Crystal  Space group  Case  Functional  Result
Na₄Mn₅O₁₂  C2  -  DFT-r2SCAN  bulk modulus 92 GPa
Mn2Co  I4/mmm  -  DFT-r2SCAN  net magnetic moment 0.00 μB/atom
Ca4GeO6  R-3c  -  DFT-r2SCAN  volume 12.4 Å³/atom
nickel(II) tellurite (NiTeO₃)  Pnma  temperature: 600  Boltzmann equation in r²SCAN+U  mean width of the phonons, as a share of their frequency, at 600 K by the Boltzmann equation in r2SCAN+U 5.57 %
ZnSiSb₂  I-42d  -  AMSET without the carriers' screening of phonons (r²SCAN's bands fitted to HSE06's, with spin-orbit coupling)  Seebeck coefficient with 10¹⁹ holes per cm³ at 600 K by AMSET 313 μV/K; rate at which polar phonons scatter holes in the pure crystal at 600 K 8.2 per ps
Cs₂Sb₃Te₆  C2/m  -  r²SCAN+rVV10, from the Fermi surface  mean plasma frequency 1.77 eV
Sc₆OsSb₂  P-62m  -  the bands' velocities (r²SCAN, with PBEsol's spin-orbit correction)  plasma energy in r2SCAN 1.98 eV
HfTaN  P-3m1  spin-orbit: if heavy  the bands' velocities (r²SCAN, with PBEsol's spin-orbit correction)  plasma energy in r2SCAN, with any correction for spin-orbit coupling 2.12 eV